Compound & Space group & System & Theory & Remark & Result \\
\hline
rhombohedral Bi2Se3 & R-3m & interstitial Co & DD-RSH-CAM & this charge state isn't settled & dNN(Co–Se) at q = +2 2.40 Å \\
SiO2/Si0.75Ge0.25(001) interface with the Si0.75Ge0.25 strained to Si & - & Si dangling bond (backed by two Si and one Ge, a centre of the Pb family) with added Cl near the interface, 0.9 Å deep in Si0.75Ge0.25, measured from interface 1 & HSE06 & one site in one model; the site was built around H, so may be tight; a lower structure may be missing; not checked against measurements & E_pass (vs. Cl2 molecules, EF at Si0.75Ge0.25 midgap, exothermic if negative) -2.51 eV; passivation energy using HCl, liberating 1/2 H2, negative when exothermic, with EF at gap centre of Si0.75Ge0.25 -1.53 eV \\
low quartz (silicon(IV) oxide) & - & nearest-neighbor N(O)–Li(i) pair, lowest-energy structure taken separately for each charge & DD-r2SCAN & the supercell may bias an open shell's anisotropy; not checked against measurements & P_min (q = +1, EF at VBM), lowest principal value of the elastic dipole tensor Pij (P > 0 for expansion) -0.3 eV; intermediate principal value of the force dipole tensor (elastic dipole, positive for dilation of the crystal) in the +1 charge state, EF at the valence band top 2.1 eV; P1 in the +1 charge state for EF = Ev (elastic dipole principal values ordered P1 ≥ P2 ≥ P3, positive for dilatation of the crystal) 3.4 eV \\
reaction Ru(CH2CHCHCH2)(PhEt)* → Ru(CH2CHCHCH2)* + PhEt* on Ru(0001) precovered with 7.5 H per nm² & - & 1.59 nm² cell, PhEt: ethylbenzene & harmonic transition-state theory on RPBE//rev-vdW-DF2 & may be too fast, as any rise to the separated fragments isn't counted & log10 of the unblocked reaction probability per gas-surface encounter at 300 °C (no blocking by the layer) -1.8 \\
hydrogen-terminated silicon (110) with one hydrogen atom on each outermost silicon atom & - & surface Si atom (bonded to H and 2 Si, and to O of the adsorbate; 1.4 Å above the adsorbate-free surface's top heavy atom) beside reacted RuO4 (split into HO3Ru (with H from the slab, on Si) and O (on Si)), at a coverage of 0.80/nm² & r2SCAN ΔSCF on r2SCAN+rVV10 geometries & its lab check passed, but had no case like this; other products may be lower & Si 2p3/2 core ionization energy (relative to the vacuum level of the surface with no adsorbate, calibrated using one experimental peak) 104.08 eV; Si 2p3/2 binding energy shift relative to the substrate peak 0.20 eV; initial-state contribution to the Si 2p3/2 core-level shift relative to the substrate peak -0.50 eV; Si 2p3/2 XPS shift due to final-state effects, measured from the substrate's own peak 0.70 eV \\
indium zinc oxide (amorphous, 1 In per 1 Zn) & - & O atom (bonded to 2 In and 2 Zn; 2.91 Å from the defect) at interstitial H (charge -1; as H on metal; nearest metals Zn at 1.7 Å, Zn at 1.7 Å, Zn at 2.1 Å, In at 3.4 Å and Zn at 3.5 Å) & HSE06 on r2SCAN geometries & such values missed their lab check; a learned potential made the glass; usually not the lowest form at this charge; includes a lasting rearrangement of the glass; the sign means little, as η is near 1 & ¹⁷O NMR quadrupolar coupling parameter C_Q -2.69 MHz \\
surface step CHCHCCH* + O* → CHCCHC* + OH* on the (100) face of iridium & - & - & harmonic transition-state theory on r2SCAN+rVV10//rev-vdW-DF2 & the same calculation in rev-vdW-DF2 missed its lab check on barriers & log10 of the forward rate coefficient in s⁻¹ per surface site at 200 °C, for unit coverages of the reactants 3.2; log10 of the forward rate coefficient in s⁻¹ per surface site at 300 °C, for unit coverages of the reactants 4.8; log10 of the forward rate coefficient in s⁻¹ per surface site at 400 °C, for unit coverages of the reactants 6.0; log10 of the reverse rate coefficient in s⁻¹ per surface site at 300 °C, for unit coverages of the reacting species 5.4 \\
HF-mediated splitting of the Ge–O bond in the GeF3-OSi(OH)3 cluster model of germanium silicate in aqueous media & - & extra explicit waters: 3, etchant: 1 M, mechanism: associative & ωB97M-V/C-PCM//B3LYP-D4 & this method missed its lab check; in ωB97M-V/SMD it lies below a neighboring minimum, so is no barrier from that side & G_rel of the 3rd TS (H transfer, T = 25 °C, zero at separated reactants) -44.8 kJ mol⁻¹ \\
aqueous cleavage of the Sn-O bond of Sn(CH3)2(OH)-OSn(OH)2CH3 (a cluster model of a tin-oxo resist) by H2O2 (keeping its O-O bond) & - & microsolvated by 3 extra waters, 1 mol/L etchant, metal binds the entering ligand first & r2SCAN-D4/SMD//B3LYP-D4 & this method missed its lab check; includes the metal's uptake of water; the metal may hold too few waters; forms with a further bridge, which can be much lower, were left out & G_rel of the reactant complex (RC) at 25 °C, with the infinitely separated reactants set to zero -17.2 kJ mol⁻¹; Gibbs energy of activation for TS1 measured from the separated reactants (Sn-O formation and H transfer, 25 °C) -3.8 kJ mol⁻¹; Gibbs free energy of the intermediate (bond intact, new non-water ligand on the metal) relative to the separated reactants at 25 °C -22.1 kJ mol⁻¹; Gibbs energy ΔG of the post-reactive complex relative to the reactants at infinite separation (25 °C) -9.7 kJ mol⁻¹ \\
zinc-blende GaAs & F-43m & interstitial W, charge +2, spin 1, about C3v symmetry, nucleus: As with 4 Ga at 2.46 to 2.55 Å and 1 W at 2.85 Å, 2.85 Å from the atom with the most spin, mean of 3 alike & HSE06 & - & eQV_zz/h at the ⁷⁵As nucleus 61.9 MHz; nuclear quadrupole coupling asymmetry η 0.07; spin density integrated over the atom's Voronoi cell 0.021 electrons; d-projected spin magnetization within the atom's PAW sphere 0.002 electrons \\
Ta4N3 & I4/mmm & Zn on N's site, vacancy-ordered rock-salt structure, the lowest of the inequivalent sites & RPBE on r2SCAN geometries & not checked against measurements & heat of solution of zinc (references: bulk Zn, N2) 5.76 eV \\
threefold-coordinated Ga with a dangling bond, bonded to two Sb and one O, near the interface of Al2O3 on the Ga-terminated GaSb(001) surface & - & 0.2 Å into the GaSb from interface 1, the upper cation-terminated (001) face of GaSb against Al2O3, total charge +1, reaction: Ga-H + H on an anion → bare Ga + H2 & HSE06 & one path at one site in one model; the reactants have a lower arrangement; not checked against measurements & initial-state energy relative to an isolated neutral dangling bond, gas-phase H2 and a hole at the valence-band maximum of GaSb -0.20 eV \\
monoclinic ZrO2 & P21/c & Cl on O's site next to a vacancy of O, charge +2, spin 1/2, on the O site with 3 Zr at a mean 2.09 Å and the O site with 3 Zr at a mean 2.09 Å, about C1 symmetry, nucleus: Cl with 4 Zr at 2.43 to 3.01 Å and 4 O at 2.70 to 2.77 Å, part of the defect, 3.88 Å from the atom with the most spin & r2SCAN on HSE06 geometries & the isotropic part lacks core polarization; in a test radical the isotropic part was over 25% off the all-electron value & ³⁵Cl isotropic hyperfine coupling constant 37.9 MHz; b(³⁵Cl) (with A∥ = a + 2b) 3.91 MHz \\
zinc-blende cadmium(II) telluride & - & Bi(Cd) center, lowest-energy structure taken separately for each charge & DD-r2SCAN & not checked against measurements & relaxation volume of the defect with charge +1, electron chemical potential at the VBM 23.5 Å3; relaxation volume at charge +1, Fermi level at the bottom of the conduction band 36.9 Å3; dΔE_f/dε for (001) in-plane biaxial strain (positive in tension), q = +1, εF = 0 at the VBM -40 meV/%; slope of defect formation energy vs. tensile strain, uniaxial stress along [110], charge +1, Fermi level at the valence band edge -20 meV/% \\
hydroxylated α-Al2O3(1-102), with 4.1 terminal OH and 4.1 bridging OH per nm², after adsorbing 4.9 HCl per nm² & - & cell area 1.22 nm² & r2SCAN+rVV10 & the starting surface has a lower form & Q_Bader (mean) of added H bound to 1 O 0.62 e; ⟨d(H–O)⟩ for added H bonded to 1 O 0.986 Å \\
the reaction Mo(CH2CHCHCH2)3* → Mo(CH2CHCHCH2)2(CH2CHCCH2)* + H* on Mo(110) & - & - & harmonic transition-state theory on optB88-vdW//rev-vdW-DF2 & the same calculation in rev-vdW-DF2 missed its lab check on barriers; the barrier may be far too high, as the path may not begin at the reactant's lowest pose & log10 k_fwd (s⁻¹) at 200 °C 5.8; log10 k_fwd (s⁻¹) at 300 °C 7.3; log10 k_fwd (s⁻¹) at 400 °C 8.3 \\
antipolar o-HfO2 (Pbca) with 6.25% of cation sites occupied by Sc and 3.12% by Mo & - & stress-free, Hf29Sc2MoO64 SQS supercell, one configuration & r2SCAN+rVV10 & - & effective coordination number (ECN) of O 3.4; average bond length lav of O 2.122 Å \\
am-In2O3 & - & In atom (with a share of the trapped electrons; neighbours O at 2.16, 2.19, 2.24, 2.28 and 2.30 Å; nearest metal In at 3.06 Å; 2.09 Å from the defect) at an O vacancy with one H 2.8 Å away (charge -1; as H on metal; the missing O was bonded to 4 In; the metals nearest to the vacant site are In at 1.8 Å, In at 2.1 Å, In at 2.1 Å, In at 2.6 Å and In at 3.7 Å) & LAK on r2SCAN geometries & such values missed their lab check, which had only other elements; a learned potential made the glass; it may ionize in a larger cell; metals trap two of the electrons, and in HSE06 such forms are almost never as stable as charge +1 & ¹¹⁵In nuclear quadrupole coupling constant (C_Q) 142 MHz; asymmetry parameter of the nuclear quadrupole interaction 0.53 \\
zinc-blende aluminium antimonide & - & O(i) center, uncharged defects at 1E20/cm3, 300 K, relaxation-time approx. & PBEsol (partly with r2SCAN force constants) + T-matrix and Boltzmann transport & the same calculation in r2SCAN missed its lab check; from a small supercell, whose images affect the defect strongly; rough, as an atom is too loosely held to be harmonic & cut-off frequency below which phonon modes account for 50% of the lattice heat conduction 1.1 THz; cutoff phonon mean free path for 50% accumulation of κ_lat 340 nm \\
amorphous In-Ga-Zn oxide (In:Ga:Zn = 2:3:1) & - & O atom (bonded to 2 In and 1 Ga at 1.84 to 2.10 Å), defect-free, quenched sample 7 & r2SCAN & such values missed their lab check; a learned potential made the glass & ¹⁷O NMR quadrupolar coupling parameter C_Q 3.97 MHz; asymmetry parameter of the nuclear quadrupole interaction 0.37 \\
Si–C bond cleavage by aqueous NH2O⁻ in the low-k organosilicate cluster model Si(OSiH3)2(OH)-CH3 & - & extra explicit waters: 3, etchant: 1 M, mechanism: associative & LC-ωPBE-D3(BJ)/SMD//B3LYP-D4 & this method missed its lab check & G_rel of the reactant complex (RC) at 25 °C, with the infinitely separated reactants set to zero -16.5 kJ mol⁻¹; Gibbs energy of the first transition state relative to the separated reactants (2 Si-O bonds form and H transfer, 25 °C) 115.3 kJ/mol; free energy of the adduct intermediate relative to the isolated reactants at 25 °C 72.5 kJ mol⁻¹; free energy of the second transition state (Si–C bond breaking and hydrogen transfer) relative to the isolated reactants at 25 °C 135.2 kJ mol⁻¹; Gibbs energy ΔG of the post-reactive complex relative to the reactants at infinite separation (25 °C) -88.4 kJ mol⁻¹ \\
ZnTe & F-43m & Al on Zn's site next to P on Te's site, in its lowest form at each charge & DD-r2SCAN & not checked against measurements & algebraically smallest eigenvalue of Pij, the elastic dipole tensor, in the 0 charge state (positive if the crystal expands) -6.1 eV; second-largest principal component of the elastic dipole tensor for charge state 0 (positive if the defect expands the lattice) -5.5 eV; highest principal component of the elastic dipole tensor, P_max (charge state 0, positive for expansion of the host) -5.5 eV \\
fluorinated wz-ZnO(10-10), 11.9 F nm⁻² & - & ligand transfer F* + PCl3 → Cl* + PFCl2, which hands Cl to a top Zn atom (originally bonded to 4 F and 1 O), cell area 1.34 nm² & rev-vdW-DF2//r2SCAN+rVV10 & r2SCAN+rVV10 missed its lab check on barriers; a higher saddle may lie on the way; the barrier may be largely the molecule's release from another site; the surface is metastable, as it has a lower form & ΔE‡ relative to the adsorbed state 0.56 eV; apparent activation barrier relative to the separated reactants 0.15 eV; Ea,rev (from the adsorbed products) 0.50 eV \\
a-InGaZnO (In:Ga:Zn = 3:1:1) & - & In atom (bonded to 6 O; 3.91 Å from the defect) at an O vacancy holding one H (charge +1; as H on metal; the missing O was bonded to 4 In; nearest metals In at 2.1 Å, In at 2.2 Å, In at 2.6 Å, In at 2.6 Å and In at 3.7 Å) & r2SCAN & such values missed their lab check, which had only other elements; a learned potential made the glass; the sign means little, as η is near 1 & ¹¹⁵In nuclear quadrupole coupling constant (C_Q) 224 MHz; asymmetry parameter of the nuclear quadrupole interaction 0.93 \\